chalcopyrite CuInSe2, tungsten on the copper site (W_Cu), 25% W doping / HSE / computed widest gap near the Fermi level: 0.216 eV / computed gap between filled and empty levels: 0.000 eV; vs experiment: undoped CuInSe2 (tetragonal, I-42d): band gap = 1.01 eV (direct)
monoclinic Sc2 Te4 Y1 (C2/m, no. 12) / SevenNet-l3i5 (machine-learned potential) / shear modulus (Hill average): 19.77 GPa / Young's modulus (Hill average): 51.16 GPa / Poisson's ratio (Hill average): 0.294 / longitudinal speed of sound in a polycrystal: 3.588 km/s / transverse speed of sound in a polycrystal: 1.938 km/s / elastic Debye temperature: 204.9 K
CsTcCl6 (R-3m), neutral Tc vacancy, 32-atom cell, from the pure elements / r²SCAN / formation energy: 9.06 eV
monoclinic Ag1 I1 Te1 (100) (C2/m, no. 12), slab thickness = 10.9 Å / GGA-PBEsol / ionization energy: 5.24 eV